First-principles data

PBEsol predicts that Cr substituting for Sn in rock-salt SnTe (Fm-3m) (1 in 16) has a substitutional energy of 1.37 eV.
PBEsol predicts that Br_Te in rhombohedral Pd2Te3 (R-3c) (substituted fraction x = 1/18) has a substitutional energy of 0.02 eV.
optB88-vdW gives Ga_Al (site 4 of 4) in trigonal WMoCuAl9 (P312) (substituted fraction x = 1/27) (remark: doubtful: it includes the strain energy of another functional's geometry) a substitutional energy of 0.39 eV.
BEEF-vdW predicts that Bi_Sb in tetragonal Y2Sc2CSb2 (I4/mmm) (substituted fraction x = 1/10) (remark: doubtful: it includes the strain energy of another functional's geometry) has a substitutional energy of 0.66 eV.
HSE06 predicts that vanadium incorporated on the Ti sublattice (site 3 of 3) in orthorhombic Ti3Ta2NbRu6 (Fmm2) (substituted fraction x = 1/6) (remark: doubtful: it includes the strain energy of another functional's geometry) has a substitutional energy of 0.66 eV.
optB88-vdW gives Cl_Te (next to 3 Bi and 3 Sb) in monoclinic BiSb3Te3 (C2/m) (substituted fraction x = 1/18) (remark: doubtful: it includes the strain energy of another functional's geometry) a substitutional energy of -0.85 eV.
r²SCAN predicts that Sc_Zr in hexagonal ZrAgCu (P-6m2) (substituted fraction x = 1/12) has a substitutional energy of -0.04 eV.
HSE06 predicts that Ti_P in orthorhombic AgCu2PS4 (Pmn21) (substituted fraction x = 1/4) (remark: doubtful: it includes the strain energy of another functional's geometry) has a substitutional energy of -1.78 eV.